ordered Sr<sub>0.6</sub>Ca<sub>0.4</sub>O [No. 12] was studied in HSE06@PBE, where its computed largest spacing between adjacent energy levels near the Fermi level equals 5.172 eV and its computed gap between the highest occupied and lowest unoccupied levels equals 5.172 eV.